When ZnPd₂Cu (Fm3̄m, cubic) (+1.6% biaxial strain in the (110) plane) is calculated with r2SCAN meta-GGA, the density is 10.31 g/cm3, the avg. NN distance r_NN is 2.589 angstrom, the minimum first-shell distance around Cu is 2.591 angstrom, the maximum first-shell bond length around copper is 2.638 angstrom and the (110) out-of-plane strain is -1.327 %.
When SrLaCuGa (F-43m) is calculated with r2SCAN meta-GGA, the density is 5.627 g/cm3, the avg. NN distance r_NN is 3.255 angstrom, the lattice parameter along the a axis is 7.517 angstrom and the avg. NN distance at the Sr site (8 neighbors) is 3.255 angstrom.
When KLi₂P (Pmmn, orthorhombic) is calculated with DFT (PBEsol), the density is 1.643 g/cm3, the avg. NN distance r_NN is 2.711 angstrom, the lattice parameter along the a axis is 4.300 angstrom, the b-axis lattice constant is 6.434 angstrom, the length of lattice vector c is 6.133 angstrom and the avg. NN distance at the P site (6 neighbors) is 2.519 angstrom.
We ran rVV10 on AuCl (Cmme) and found that its density is 7.666 g/cm3, its avg. NN distance r_NN is 2.361 angstrom, its lattice parameter along the a axis is 6.062 angstrom, its b-axis lattice constant is 7.171 angstrom, its length of lattice vector c is 4.633 angstrom and its avg. NN distance at the Cl site (2 neighbors) is 2.361 angstrom. When AuCl (I41/amd) is measured, the density is 7.6 g/cm³.
We ran r2SCAN meta-GGA on ZrNi₂Cu₃ (P6/mmm, hexagonal) and found that its density is 8.446 g/cm3, its avg. NN distance r_NN is 2.453 angstrom, its lattice parameter along the a axis is 4.738 angstrom, its length of lattice vector c is 4.038 angstrom and its avg. NN distance at the Cu site (8 neighbors) is 2.404 angstrom.
We ran r2SCAN meta-GGA on B₂PBi (R3m, rhombohedral) and found that its density is 6.840 g/cm3, its avg. NN distance r_NN is 2.052 angstrom, its lattice parameter along the a axis is 3.543 angstrom, its length of lattice vector c is 17.53 angstrom and its avg. NN distance at the Bi site (4 neighbors) is 2.288 angstrom.
When AuCuIn₂O₄ (P6̄m2, hexagonal) is calculated with r2SCAN meta-GGA, the density is 8.094 g/cm3, the avg. NN distance r_NN is 1.999 angstrom, the lattice parameter along the a axis is 3.314 angstrom, the length of lattice vector c is 11.96 angstrom and the avg. NN distance at the In site (6 neighbors) is 2.182 angstrom.
When Ra₂MgF₆ (I4/mmm, tetragonal) is calculated with r2SCAN meta-GGA, the density is 6.912 g/cm3, the avg. NN distance r_NN is 2.285 angstrom, the lattice parameter along the a axis is 4.109 angstrom, the length of lattice vector c is 16.80 angstrom and the avg. NN distance at the Ra site (12 neighbors) is 2.954 angstrom.
We ran r2SCAN meta-GGA on C₂Si₃ (R3m, rhombohedral) and found that its density is 3.056 g/cm3, its avg. NN distance r_NN is 1.892 angstrom, its lattice parameter along the a axis is 3.156 angstrom, its length of lattice vector c is 40.92 angstrom and its avg. NN distance at the C site (4 neighbors) is 1.913 angstrom.
When Hf₂CuPdAl₂ (C2/m, monoclinic) is calculated with r2SCAN meta-GGA, the density is 9.894 g/cm3, the avg. NN distance r_NN is 2.716 angstrom, the lattice parameter along the a axis is 8.859 angstrom, the b-axis lattice constant is 5.229 angstrom, the length of lattice vector c is 5.158 angstrom and the conventional unit cell angle β is 125.3 deg.
We ran r2SCAN meta-GGA on Ru₂Ge (Fm3̄m, cubic) and found that its density is 9.758 g/cm3, its avg. NN distance r_NN is 2.476 angstrom, its lattice parameter along the a axis is 5.719 angstrom and its avg. NN distance at the Ru site (10 neighbors) is 2.706 angstrom.
When KLaGeF₆ (P3, trigonal) is calculated with DFT (PBEsol), the density is 4.388 g/cm3, the avg. NN distance r_NN is 2.233 angstrom, the lattice parameter along the a axis is 6.543 angstrom, the length of lattice vector c is 3.721 angstrom and the avg. NN distance at the Ge site (9 neighbors) is 2.623 angstrom.
We ran r2SCAN meta-GGA on W₄Mo (C2/m, monoclinic) and found that its density is 17.41 g/cm3, its avg. NN distance r_NN is 2.739 angstrom, its lattice parameter along the a axis is 13.06 angstrom, its b-axis lattice constant is 4.474 angstrom, its length of lattice vector c is 2.740 angstrom and its conventional unit cell angle β is 97.99 deg.
We ran r2SCAN meta-GGA on Rh₃PtGa₂ (P3̄m1, trigonal) and found that its density is 12.67 g/cm3, its avg. NN distance r_NN is 2.559 angstrom, its lattice parameter along the a axis is 4.280 angstrom, its length of lattice vector c is 5.313 angstrom and its avg. NN distance at the Pt site (14 neighbors) is 2.800 angstrom.
When Sc₃Ga₂N₅ (C2/m, monoclinic) is calculated with DFT (PBEsol), the density is 5.448 g/cm3, the avg. NN distance r_NN is 2.163 angstrom, the lattice parameter along the a axis is 10.14 angstrom, the b-axis lattice constant is 3.106 angstrom, the length of lattice vector c is 7.589 angstrom and the conventional unit cell angle β is 118.6 deg.
We ran r2SCAN meta-GGA on SrNa₂SiTe₄ (I4̄2m, tetragonal) and found that its density is 4.086 g/cm3, its avg. NN distance r_NN is 2.765 angstrom, its lattice parameter along the a axis is 8.149 angstrom, its length of lattice vector c is 8.226 angstrom and its avg. NN distance at the Na site (5 neighbors) is 3.267 angstrom.